DFT results

| compound | space group | case | functional | result | measured |
|---|---|---|---|---|---|
| Li$_{2}$CoCrO$_{4}$ | R-3m | - | r2SCAN+U | bulk modulus K 149 GPa | - |
| VCrMn$_{4}$Co$_{6}$B$_{6}$ | Pmm2 | (0 0 1)-oriented surface | r2SCAN | surface energy σ 2.8 J/m^2 | - |
| Al2Te3 | C2/m | no spin | r2SCAN+rVV10 | ρ 4.40 g/cm3; cohesion energy 3.49 eV atom⁻¹ | Al2Te3 (phase not stated): density = 4.5 g/cm³ (300 K), cohesive energy = 3.36 eV per atom (heats of formation) |
| Cs$_{2}$RbAg$_{3}$Bi$_{2}$ | R-3m | (0001)-oriented surface | r2SCAN | surface energy σ 0.1 J/m^2 | - |